m-GaTe, substitutional mercury on the gallium site (site 1 of 3), doped with 16.7% mercury; LDA (remark: doubtful); net spin magnetic moment per cell 0.134 μ_B; maximum atom-resolved spin moment 0.055 μ_B
SnCoMnTi (F-43m, #216), neutral manganese-on-titanium antisite, simulation box of 32 atoms; r²SCAN+rVV10 (remark: doubtful: the cells may be in different spin or electronic states, so their differences needn't come from the stated change); net spin magnetic moment per cell 23 μ_B